First-principles data

initially bare Al(111), after adsorbing 4.8 N per nm², 0.83 nm² cell; r2SCAN+rVV10 (remark: a rebuilt layer, which a real surface needn't reach; from a provisional projection); mean ICOHP of the intact back bonds to Al before the modification (surface Al bonded to 1 N of the added atoms) -1.86 eV; mean ICOHP of the intact back bonds to Al after the modification (surface Al bonded to 1 N of the added atoms) -1.59 eV
a free-standing (112) film of 8 cation layers cut from tetragonal (P42/nmc) Hf0.5Zr0.5O2, indexed on a 3.6 × 3.6 × 5.2 Å cell, Hf and Zr in alternate planes, with 3 NH3 taken up on each face per 37 Å² cell; r2SCAN+rVV10 (remark: not checked against measurements; it may have no barrier to the lower form; some molecules are loosely bound and turn easily; sensitive to the arrangement of H; only metastable); magnitude of the difference between its faces' vacuum levels 0.02 eV
monoclinic ZrO2, space group P21/c, doped with cobalt (3.12% of cation sites) and containing 1.56% compensating oxygen vacancies, stress-free, one quasi-random Zr31CoO63 cell; LDA (remark: the gap is narrow, which makes responses unsure); mean static permittivity (at fixed strain) 19.3; lowest principal static permittivity (at fixed strain) 15.9; middle principal static permittivity (at fixed strain) 20.2; highest principal static permittivity (at fixed strain) 21.7
CoSi2 (cobalt disilicide) in Fm-3m, #225, Ta interstitial; RPBE on r2SCAN geometries (remark: not checked against measurements); solution energy (against bulk Ta) 0.24 eV
NiSi in Pnma, MnP-type structure, axes b < a < c, in compression along [010], other stresses relaxed; r²SCAN; strain energy (at 0.8% compressive strain) 0.2 meV/atom; strain energy (at 2% compressive strain) 1.2 meV/atom; strain energy (at 3% compressive strain) 2.8 meV/atom; strain energy (at 4% compressive strain) 4.9 meV/atom; strain energy (at 4.5% compressive strain) 6.1 meV/atom; strain energy (at 5% compressive strain) 7.2 meV/atom
an isolated pair of neutral P and V atoms, lowest electronic state found, relative to the separate atoms; scalar-relativistic MP2 (remark: not checked against measurements); interaction energy (0.15 Å apart) 11775.4 eV; interaction energy (0.2 Å apart) 6743.9 eV; interaction energy (0.25 Å apart) 4306.0 eV; interaction energy (0.3 Å apart) 2894.2 eV; interaction energy (0.35 Å apart) 1965.8 eV; interaction energy (0.4 Å apart) 1378.9 eV
Si-terminated tetragonal MoSi2(112) with adsorbed cyclo[CH(SiI3)CHCHCHCH]; optB88-vdW//rev-vdW-DF2 (remark: the same calculation in rev-vdW-DF2 missed its lab check on binding energies); harmonic free energy of adsorption at 10 Pa (200 °C) -0.63 eV; harmonic free energy of adsorption at 10 Pa (300 °C) -0.31 eV; harmonic free energy of adsorption at 10 Pa (400 °C) 0.02 eV
an O vacancy with added 2 H near the interface of amorphous Al2O3 on bixbyite In2O3(001), 4.7 Å into the bixbyite In2O3 from interface 1; HSE06 (remark: one site in one model; not checked against measurements); binding energy (positive if bound) relative to 2 separate atoms of interstitial H 7.3 Å into the bixbyite In2O3 (Fermi level at the CBM of bixbyite In2O3) 0.12 eV
polar orthorhombic Hf0.5Zr0.5O2 (space group 29) with cation-site Ca at 3.12% and compensating O vacancies on 1.56% of the O sublattice, (111) film at -3% biaxial strain, one quasi-random Zr16Hf15CaO63 cell, uniform polarization reversal with the polar and spacer layers swapping roles; r2SCAN+rVV10 (remark: this method missed its lab check; real films switch at far lower fields); intrinsic coercive field from the path's steepest slope (forward) 9.4 MV/cm; intrinsic coercive field from the path's steepest slope (backward) 6.1 MV/cm
clean Cu(110) surface after uptake of 16.7 N atoms/nm², 0.72 nm² cell; r2SCAN+rVV10 (remark: a rebuilt layer, which a real surface needn't reach; from a provisional projection; the slab may be too thin); mean ICOHP of the intact back bonds to Cu before the modification (lifted surface Cu bonded to 2 N of the added atoms) -0.84 eV; mean ICOHP of the intact back bonds to Cu after the modification (lifted surface Cu bonded to 2 N of the added atoms) -0.46 eV
H_i in amorphous InGaZnO4, 168-atom sample no. 5, Fermi level at the conduction band minimum, against ½H2; HSE06 (relaxed in HSE06) (remark: a learned potential made the glass; not checked against measurements); formation energy at the most stable site (charge +1) -0.97 eV; formation energy at the most stable site (charge -1, counting only the hydride at -1) 0.51 eV
c-indium(III) oxide, F-for-O substitution neighboring an In vacancy, charge -1, spin 1/2, on the In site with 6 O at a mean 2.19 Å, about C1 symmetry, nucleus: In with 6 O at 2.05 to 2.28 Å, 2.28 Å from the atom with the most spin; DD-PBE0 on HSE06 geometries (remark: this charge is never the stable one; the isotropic part lacks core polarization); isotropic ¹¹⁵In hyperfine coupling a -54.3 MHz; axial ¹¹⁵In hyperfine coupling b (A∥ = a + 2b) -2.09 MHz
lattice diffusion of Rh in Rh; RPBE+D4 (remark: the same calculation in r2SCAN missed its lab check); activation energy including any defect formation 4.68 eV
YWC2 in Pnma, #62, r2SCAN structure, axes b < a < c; r2SCAN + Boltzmann transport with a constant mean free path (remark: not checked against measurements); transverse orbital magnetoresistance Δρ/ρ (averaged over three axes, with field times mean free path at 100 T nm) 2.2 %; transverse orbital magnetoresistance Δρ/ρ (averaged over three axes, with field times mean free path at 1000 T nm) 58 %; longitudinal orbital magnetoresistance Δρ/ρ (averaged over three axes, with field times mean free path at 100 T nm) 0.89 %; longitudinal orbital magnetoresistance Δρ/ρ (averaged over three axes, with field times mean free path at 1000 T nm) 18 %
wurtzite GaN in P63mc, Ag on Ga's site, net spin 2 μB at charge 0 and 1 μB at charge -1; HISS (remark: from an extrapolated curve; such barriers missed their lab check, and real ones can be far lower); classical capture barrier from the configuration-coordinate curves (electron capture at charge 0) 2.26 eV; classical capture barrier from the configuration-coordinate curves (hole capture at charge -1) 0.67 eV
NbP (niobium phosphide) in I4_1md, #109, [1-10](001) slip, between atomic planes 1.91 Å apart; PBEsol on r2SCAN geometries (remark: not checked against measurements); unstable stacking fault energy (relaxed only along the normal) 1669 mJ/m²
amorphous In-Ga-Zn-O (In:Ga:Zn = 3:1:2), Zn atom (bonded to 5 O; 3.90 Å from the defect) at an O vacancy holding one H (charge -1; as H on metal; the missing O was bonded to 3 In and 1 Zn; nearest metals In at 1.7 Å, In at 2.1 Å, In at 2.5 Å, In at 2.7 Å and Zn at 3.7 Å); HSE06 on r2SCAN geometries (remark: such values missed their lab check; a learned potential made the glass; it may ionize in a larger cell; metals trap two of the electrons, and in HSE06 such forms are almost never as stable as charge +1); quadrupole coupling C_Q of ⁶⁷Zn -24.1 MHz
amorphous In-Ga-Zn oxide (In:Ga:Zn = 1:4:1), Zn atom (bonded to 4 O; to 5 O without the defect; 3.74 Å from the defect) at interstitial H (charge -1; as a hydroxyl; nearest metals Ga at 2.4 Å, Ga at 2.4 Å, Ga at 2.5 Å, In at 2.7 Å and In at 2.9 Å); HSE06 on r2SCAN geometries (remark: such values missed their lab check; a learned potential made the glass; metals trap two of the electrons, and in HSE06 such forms are almost never as stable as charge +1; includes a lasting rearrangement of the glass); quadrupole coupling C_Q of ⁶⁷Zn 16.3 MHz
H loss from adsorbed cyclo[CH(SiH)CHCHCHCH] to give adsorbed cyclo[CH(Si)CHCHCHCH] and adsorbed H on Sc/Si-terminated ScSi(010) (axes ordered c < a < b); RPBE//rev-vdW-DF2 (remark: not checked against measurements; the program warned about an electronic state); reaction energy (each species adsorbed separately) -0.22 eV
gas-phase dissociation ZnCl2(NCMe) → ZnCl2 + MeCN, NCMe: acetonitrile; r2SCAN-D4//ωB97X-D3(BJ) (remark: not checked against measurements); bond dissociation energy at 0 K 0.65 eV
(110) face of GaAs with no adsorbed species, recoil ejection of As from the surface, kick along the outward normal to the As atom, which has 3 As-Ga bonds to the surface and is outermost, 1.35 nm² cell at 0 K; r2SCAN molecular dynamics (remark: not checked against measurements); threshold recoil energy 7.71 eV; ratio of the threshold recoil energy to the frozen-atom removal energy 1.34
the gas-phase dissociative electron attachment e⁻ + InF3(NHMe2) → InF2(NHMe2) + F⁻; B2GP-PLYP-D3(BJ)//ωB97X-D3(BJ) (remark: not checked against measurements); thermochemical threshold energy at 0 K 1.46 eV
vacuum-separated ZrO2 (001) slab containing 8 cation layers and constructed from the monoclinic structure (space group P21/c), with 2 H2O taken up on each face per 27 Å² cell; r2SCAN+rVV10 (remark: not checked against measurements); change from the bulk in the spacing between cation layers 1 and 2 (counted from the surface, mean of both faces) 1.0 %; change from the bulk in the spacing between cation layers 2 and 3 (counted from the surface, mean of both faces) 0.0 %; change from the bulk in the spacing between cation layers 3 and 4 (counted from the surface, mean of both faces) 0.1 %; change from the bulk in the spacing between cation layers 4 and 5 (counted from the surface, mean of both faces) -0.1 %
RuAl in Pm-3m, O-O pair (interstitial O), CsCl type structure, 108-site supercell; r²SCAN; O-O distance (in the most stable configuration found) 2.83 Å
clean W(110), ordered monolayer of the carboxylic acid C9H18O2 (R-COOH → RCOO* + ½ H2, R = octyl), 4.72 molecules per nm², 1 per cell; rev-vdW-DF2; number of gauche bonds in the tails 0 per cell; mean number of bonds to the surface 2 per molecule; mean bond length from the molecule's O to the surface's W 2.11 Å
interstitial H in amorphous Ga-Zn oxide (Ga:Zn = 5:1), 174-atom sample no. 2; r2SCAN + transition-state theory (remark: a learned potential made the glass; the activation energy is too high, to judge by measurements); log10 of the defect's diffusivity in cm²/s (charge +1, at 100 °C) -14.2; log10 of the defect's diffusivity in cm²/s (charge +1, at 200 °C) -11.7; log10 of the defect's diffusivity in cm²/s (charge +1, at 300 °C) -10.1; log10 of the defect's diffusivity in cm²/s (charge +1, at 400 °C) -9.0
gas-phase proton-transfer reaction ZrF4 + N2H4 → Zr(NH2NH)F3 + HF; ωB97M-V//ωB97X-D3(BJ); Eckart tunneling factor at the highest transition state (100 °C) 1; Eckart tunneling factor at the highest transition state (200 °C) 1; Eckart tunneling factor at the highest transition state (300 °C) 1; Eckart tunneling factor at the highest transition state (400 °C) 1
(Ca, Ti) co-doped layered hexagonal AlN with 25% Ca and 25% Ti on the cation sites, layers held flat, stress-free, one quasi-random Al24Ca12Ti12N48 cell; HSE06 on r2SCAN+rVV10 geometries (remark: this method missed its lab check); calculated band gap (counting any defect levels) 1.59 eV
Ti(CH3C(CH2)CH3)F3 adsorbed on Al-terminated γ-TiAl(110); rev-vdW-DF2; net Bader charge on the adsorbate -1.86 e; work function change on adsorption (one adsorbate per 1.37 nm²) -0.03 eV; highest harmonic wavenumber of the adsorbate 3021 cm-1
dimerized Si(100)-(2×1) with one NH2 at the same end of every dimer in the row and one H at the opposite end, etch step (*Si)2(*SiH)Si(NH2) + H2O(g) + H2O(g) → (*Si)(*SiH)Si(NH2)(OH) + *SiH + H2O(g) (H2O breaking the Si-Si back bond, with a second H2O as the proton's relay), 1.18 nm² cell; HSE06-D3(BJ)//r2SCAN+rVV10 with a ωB97M-V cluster correction (remark: not checked against measurements); co-adsorption energy of both molecules before reaction (negative if bound) -1.07 eV; reaction energy (from the separated reactants to the separated products) -0.42 eV; reaction energy (from the separated reactants to the adsorbed products, before desorption) -0.88 eV; desorption energy of the gaseous product 0.46 eV
chlorine as an impurity at the asymmetrical 52.2° (3 -4 0)//(2 -11 10) boundary (Σ = 75) in b.c.c. molybdenum, lowest arrangement found, 1.34 solute atoms per nm²; r²SCAN (remark: not checked against measurements; the solute changed the boundary's structure; a lower structure may exist); segregation energy from its most stable site in bulk Mo (negative if bound) (mean per solute atom) -2.98 eV
an isolated pair of neutral Xe and Hf atoms, lowest electronic state found, spin-unrestricted; scalar-relativistic r2SCAN; net number of unpaired spins (2.8 Å apart) 2; net number of unpaired spins (3 Å apart) 2; net number of unpaired spins (3.25 Å apart) 2; net number of unpaired spins (3.5 Å apart) 2